- RbTeO4F in P-1: HSE06+BSE binding energy of the lowest direct exciton 4.071 eV, energy of the lowest bright exciton 2.412 eV
- CdHfPd2 in Fm-3m: HSE theoretical band gap 0.0 eV
- Pd3NiZn2 in P4/mmm: GGA-PBEsol density 10.56 g/cm³, mean distance to the nearest neighbour 2.578 Å, lattice constant a 3.014 Å, lattice constant c 8.809 Å, mean distance from the Zn site to its 8 nearest neighbours 2.601 Å
- TiRh3 in Pm-3m: LDA mean Fermi velocity 3.953 10⁵ m/s
- Ba2IrCuGa4 in Amm2: r²SCAN theoretical band gap 0.0 eV
- B3N2P in Fmm2: rev-vdW-DF2 (remark: doubtful: the gap is so narrow that the bands may be inverted) mean electron effective mass 0.45 electron masses
- LuVPO in Pmma: HSE theoretical band gap 1.2 eV
- karelianite (vanadium trioxide), +1% biaxial strain in the (11-20) plane, other dimensions held: r²SCAN density of states within about 0.2 eV of the Fermi level 0.487 states/eV per atom, spin polarisation near the Fermi level 100 %, largest spin moment on one atom 1.906 μB, energy relative to the unstrained cell 2.597 meV/atom, mean in-plane stress, positive in tension 4.813 GPa [expt.: unstrained V2O3 (R-3c): ordered moment = 1.2 μB (for V)]
- Ge2H4O2SSe in Pc, at 3 GPa: HSE06+D3 lattice constant a 5.522 Å, lattice constant b 5.951 Å, lattice constant c 8.361 Å, density 3.733 g/cm³, mean distance to the nearest neighbour 1.599 Å, shortest distance from H to its first shell of neighbours 1.503 Å
- Fe5Ga2Ge in I4/mmm: GGA-PBEsol formation energy -0.1 eV per atom
- BaSrTiS4 in I4mm: B3PW91 theoretical band gap 1.0 eV
- TaCrNb2C4 in C2/m: MACE-MPA-0 (machine-learned potential) formation energy -0.4 eV per atom
- BaMgAg2P2O8 in P-3: r²SCAN elastic constant C33 127.8 GPa, elastic constant C44 41.66 GPa, Poisson's ratio (Hill average) 0.302, longitudinal speed of sound in a polycrystal 5.489 km/s, transverse speed of sound in a polycrystal 2.923 km/s, elastic Debye temperature 418.7 K
- TaNb5Mo6 in Immm, +1.5% biaxial strain in the (100) plane: GGA-PBEsol volume 17 Å³ per atom
- Y2CoIr2Pd in C2/m: MACE-MPA-0 (machine-learned potential) (remark: not the ground state) formation energy -0.6 eV per atom
- MgZnS2 in P-4m2, +0.75% biaxial strain in the (001) plane: vdW-DF3-opt2 energy relative to the unstrained cell 0.491 meV/atom, mean in-plane stress, positive in tension 0.512 GPa